{"compound": "Cu₂ZnSiS₂Te₂", "space_group": "C2", "system": "under biaxial strain of +0.75% in the (001) plane", "method": "PBEsol", "lowest zone-center optical phonon frequency (negative if imaginary) [cm^-1]": 64.76}
{"compound": "CsAu3Te2", "space_group": "P-3m1", "method": "MS2", "remark": "doubtful: it includes the strain energy of another functional's geometry", "E_f [eV atom⁻¹]": -0.3}
{"compound": "Mg₃Au₄Sn", "space_group": "Im-3m", "method": "HSE06", "computed E_gap [eV]": 0.0}
{"compound": "Sn₆SiC", "space_group": "P3m1", "system": "under biaxial strain of +1.5% in the (0001) plane", "method": "PBEsol", "remark": "without LO-TO splitting", "highest-frequency Γ mode without LO–TO splitting [cm^-1]": 521}
{"compound": "CoCuPt8", "space_group": "Cmmm", "method": "SOGGA", "N(E) within ~0.2 eV of EF [states/eV per atom]": 1.649, "spin polarisation near the Fermi level [%]": -19.87, "highest spin magnetic moment among all atomic sites [μB]": 1.955}
{"compound": "ordered Zr₀.₅Ti₁.₅BS", "space_group": "P3m1", "method": "PBEsol", "bulk resistivity at room temperature [μΩ cm]": 30}
{"compound": "Ag₂CuIn", "space_group": "Pmmm", "method": "HSE06", "atomic volume [Å³ per atom]": 17}
{"compound": "TaW₃", "space_group": "Immm", "system": "under biaxial strain of -1% in the (001) plane", "method": "PET-OMAD-S (machine-learned potential)", "remark": "without LO-TO splitting", "highest-frequency Γ mode without LO–TO splitting [cm^-1]": 217}
{"compound": "Pd2Tl3", "space_group": "P-3m1", "method": "PBEsol", "bulk modulus B0 [GPa]": 83}
{"compound": "MgIn2SiN4", "space_group": "I-42m", "method": "r²SCAN", "mass density [g cm⁻³]": 5.423, "avg. NN distance rNN [Å]": 1.905, "unit cell dimension a [Å]": 4.787, "unit-cell parameter c [Å]": 9.035, "In-site bond length averaged over the 4 nearest neighbours [Å]": 2.144}
{"compound": "tellurium disulfide", "space_group": "R-3m", "system": "under biaxial strain of -2% in the (0001) plane", "method": "PET-OMAD-S+D3(BJ) (machine-learned potential)", "remark": "doubtful: it relaxed to a cell whose proportions differ from the given one's by over 8%; without LO-TO splitting", "highest-frequency Γ mode without LO–TO splitting [cm^-1]": 317}
{"compound": "Mg₃Cd₃Se₅Te", "space_group": "P3m1", "method": "vdW-DF2", "atomic volume [Å³ per atom]": 31}
{"compound": "RuIrGa₂", "space_group": "P4/mmm", "method": "PBEsol", "bulk resistivity at room temperature [μΩ cm]": 6}
{"compound": "Bi2Sb2S3Se3", "space_group": "R3m", "method": "rVV10", "atomic volume [Å³ per atom]": 28}
{"compound": "TiPd₃Si₈", "space_group": "Pm-3m", "method": "PBEsol", "N(E) within ~0.4 eV of EF [states/eV per atom]": 0.403, "elastic constant C11 [GPa]": 128.7, "elastic constant C12 [GPa]": 129.5, "elastic constant C44 [GPa]": 3.39}
{"compound": "LaYRu₂Co₂B₄", "space_group": "C222", "system": "uniaxially strained by +1.5% along [100]", "method": "HSE06", "N(E) within ~0.2 eV of EF [states/eV per atom]": 0.104, "energy relative to the unstrained structure [meV atom⁻¹]": 3.143, "applied uniaxial stress (σ > 0 for tension) [GPa]": 4.789}
{"compound": "ordered SrLaAgSe₁.₅S₁.₅", "space_group": "Cm", "method": "HSE06", "remark": "doubtful: it includes the strain energy of another functional's geometry", "enthalpy of mixing ΔH_mix from the C2/m end members SrLaAgSe₃ and SrLaAgS₃ [meV atom⁻¹]": 17.96}
{"compound": "orthorhombic silicon disulfide", "system": "uniaxially strained by -1.5% along [100]", "method": "rev-vdW-DF2", "lowest zone-center optical phonon frequency (negative if imaginary) [cm^-1]": 86.95}
{"compound": "FrCsAt₂", "space_group": "P4/mmm", "system": "+1.6% (001) biaxial strain, out-of-plane dimension fixed", "method": "PBEsol", "remark": "without LO-TO splitting", "highest-frequency Γ mode without LO–TO splitting [cm^-1]": 49}
{"compound": "tin dioxide", "space_group": "Pnma", "method": "r²SCAN50", "computed minimum vertical band gap [eV]": 6.384, "experiment": "SnO2 (P42/mnm): band gap 3.6 eV (n-type)"}
{"compound": "NaAg₂BiBrCl₅", "space_group": "P1", "method": "r²SCAN", "low-frequency dielectric constant": 11}
{"compound": "delafossite silver aluminate", "space_group": "R-3m", "method": "PBEsol", "lowest zone-center optical phonon frequency (negative if imaginary) [cm^-1]": 98.60, "κl,avg (300 K) [W m-1 K-1]": 43.92, "κph(300 K) perpendicular to the c axis [W m-1 K-1]": 46.67, "κph ∥ c at room temperature [W m-1 K-1]": 38.41, "mean κ_lat of the monoisotopic crystal at room temperature [W m-1 K-1]": 44.44}
{"compound": "HfSn2O6", "space_group": "P-31m", "method": "vdW-DF3-opt1", "atomic volume [Å³ per atom]": 12}
{"compound": "AgIn₂NiBiSb", "space_group": "C2", "method": "HSE06", "N(E) within ~0.2 eV of EF [states/eV per atom]": 0.401}
{"compound": "ordered InTe₀.₅S₀.₅", "space_group": "Pmn2₁", "system": "uniaxially strained by +2.4% along [001]", "method": "HSE06", "computed minimum vertical band gap [eV]": 1.693}
{"compound": "Hf₂RhCu₃", "space_group": "P4mm", "method": "r²SCAN+rVV10", "remark": "doubtful: it includes the strain energy of another functional's geometry", "E_f [eV atom⁻¹]": -0.4}
{"compound": "GeSi₈C", "space_group": "R3m", "method": "PET-OMat-S (machine-learned potential)", "remark": "without LO-TO splitting", "highest-frequency Γ mode without LO–TO splitting [cm^-1]": 731}
{"compound": "Ba₃S₂Se", "space_group": "P-3m1", "method": "r²SCAN", "E_f [eV atom⁻¹]": -2.4}
{"compound": "Li2S", "space_group": "Pnma", "system": "-1% biaxial strain in the (100) plane", "method": "PBEsol", "low-frequency dielectric constant": 13}
{"compound": "Ta4Cr3", "space_group": "P6/mmm", "system": "+2.4% uniaxial strain along [0001]", "method": "r²SCAN", "lowest zone-center optical phonon frequency (negative if imaginary) [cm^-1]": 106.0}
{"compound": "TaRuNiCu", "space_group": "Pmmm", "system": "under biaxial strain of -1.6% in the (001) plane", "method": "HSE06", "atomic volume [Å³ per atom]": 13}
{"compound": "SrPt₂SiAl", "space_group": "I-4m2", "method": "r²SCAN", "computed E_gap [eV]": 0.0}